{"compound": "Ga at the Σ19 (116)[1-10] symmetric tilt grain boundary in bcc Mo", "system": "most stable interstitial site, one solute atom per 0.61 nm²", "method": "r2SCAN", "remark": "this method missed its lab check", "segregation energy from a substitutional site in bulk Mo (negative if bound) [eV]": -0.12}
{"compound": "V at the coincidence boundary between Mo (001) and TiN (001)", "system": "one solute atom per 0.79 nm², matched at 8:9 surface cells, rotated by 45°, TiN strained by -0.7% and -0.7%", "method": "r2SCAN", "remark": "not checked against measurements; an idealized interface, with no sites tried inside the TiN", "segregation energy from a substitutional site in bulk Mo (negative if bound) (most stable site) [eV]": -0.21}